Computed values

Calculations on the (10-14) surface of Sc3Fe8Al in R3m with r2SCAN meta-GGA yield a surface energy σ of 2.1 J m-2.
Calculations on the (411) surface of FeNi4Pt4 in I4/mmm with r2SCAN meta-GGA yield a surface energy σ of 2.1 J m-2.
Calculations on the (001) surface of Ir8SbAs23 in Pm with r2SCAN meta-GGA (remark: may be polar) yield a surface energy σ of 1.2 J m-2.
With r2SCAN+rVV10, we obtain for the (11-23) surface of Mg4ZnSe5 in R3m a surface energy σ of 0.7 J m-2.
Calculations on a (105) slab of Ir2 Ti2 Y1 in I4/mmm with r2SCAN meta-GGA yield a surface energy σ of 1.9 J m-2.
With r2SCAN+rVV10, we obtain for the (21-31) surface of CaAl5 in P6/mmm a surface energy σ of 1.0 J m-2.
Calculations on the (10-1) surface of HfZr3S6 in C2/m with r2SCAN+rVV10 yield a surface energy σ of 0.7 J m-2.
Calculations on a (10-1) slab of Co2 Hf4 In5 in P2/m with r2SCAN meta-GGA yield a surface energy σ of 1.1 J m-2.
With r2SCAN meta-GGA, we obtain for a (010) slab of Cu2 Ge1 Te4 Tl2 in Fmm2 (remark: may be polar) a surface energy σ of 0.3 J m-2.
Calculations on a (120) slab of In4 La9 in I4/m with r2SCAN meta-GGA yield a surface energy σ of 0.9 J m-2.
With r2SCAN meta-GGA, we obtain for a (116) slab of B2 Co2 Zr1 in I4/mmm (no spin) a surface energy σ of 2.8 J m-2.
With r2SCAN meta-GGA, we obtain for a (001) slab of C4 Co1 Pr3 in C2/m (no spin) a surface energy σ of 1.2 J m-2.
With DFT (PBEsol), we obtain for a (210) slab of B2 Nb3 in P4/mbm a surface energy σ of 3.5 J m-2.
With r2SCAN+rVV10, we obtain for the (101) surface of Sr3Ga2O6 in I4/mmm a surface energy σ of 1.1 J m-2.
Calculations on a (001) slab of Co2B (dicobalt boride) in I4/mcm with r2SCAN meta-GGA yield a surface energy σ of 2.8 J m-2.
With r2SCAN meta-GGA, we obtain for a (10-10) slab of Ga1 O6 Te1 Y1 in P-31c a surface energy σ of 1.3 J m-2.
With r2SCAN meta-GGA, we obtain for a (11-24) slab of Cu1 Ga1 Mn1 in P6_3/mmc a surface energy σ of 1.4 J m-2.
With r2SCAN meta-GGA, we obtain for a (210) slab of As1 Nb1 Ti1 in Pnma a surface energy σ of 1.7 J m-2.
Calculations on a (001) slab of Ag2 Al1 Ga1 O4 in P2/c with r2SCAN meta-GGA yield a surface energy σ of 0.9 J m-2.
Calculations on a (131) slab of Ga3 La2 Pd4 in Cmce with r2SCAN meta-GGA yield a surface energy σ of 1.1 J m-2.
With r2SCAN meta-GGA, we obtain for a (11-1) slab of B2 Na2 Se7 in C2/c a surface energy σ of 0.1 J m-2.
With r2SCAN meta-GGA, we obtain for a (131) slab of Mg1 N6 Sc5 in C2/m a surface energy σ of 1.3 J m-2.
Calculations on a (0001) slab of Al2 Ba1 O7 Sb2 in R32 with r2SCAN+rVV10 yield a surface energy σ of 0.8 J m-2.
With DFT (PBEsol), we obtain for a (213) slab of Ge1 Si2 V5 in I4/mcm a surface energy σ of 2.5 J m-2.
With r2SCAN+rVV10, we obtain for a (111) slab of Au1 La1 Sb2 in P4/nmm a surface energy σ of 0.9 J m-2.
Calculations on the (215) surface of Fe4Co in I4/mmm with r2SCAN meta-GGA yield a surface energy σ of 2.8 J m-2.
Calculations on the (021) surface of ZnInGeAs3 in C2221 with r2SCAN meta-GGA yield a surface energy σ of 0.7 J m-2.
With r2SCAN+rVV10, we obtain for a (010) slab of Cd3 Hg8 Mn1 Te12 in P1 a surface energy σ of 0.3 J m-2.
With r2SCAN meta-GGA, we obtain for a (10-12) slab of As1 Ca1 Cu1 in P6_3/mmc a surface energy σ of 0.9 J m-2.
With r2SCAN meta-GGA, we obtain for the (310) surface of Nb2O3 in C2/c a surface energy σ of 1.8 J m-2.
Calculations on a (130) slab of Er2 Ga5 Rh3 in Ibam with r2SCAN meta-GGA yield a surface energy σ of 1.6 J m-2.
With r2SCAN meta-GGA, we obtain for the (001) surface of Fe2ReAl in P4/mmm a surface energy σ of 2.1 J m-2.